DFT results

O diffusion along the metastable form of the coincidence interface of Mo(110) with two sheets of graphene, 16:22 interface supercell, layers twisted by 6.2°, graphene lattice strained -0.1% and -2.6% by rev-vdW-DF2 (remark: the same calculation in r2SCAN missed its lab check; an idealized interface; some host atoms leave their sites in the lowest form; the clean interface may be only metastable) → solute segregation energy from the preferred site in bulk molybdenum (negative for binding) -3.00 eV
Sc impurity at the bcc Mo Σ5 (310)[001] symmetric tilt GB, areal solute density 1.27 atoms/nm² by DFT (r2SCAN) (remark: this method missed its lab check) → lowest segregation energy E_seg,min with respect to the most stable solute site in bulk Mo (negative if bound) -0.34 eV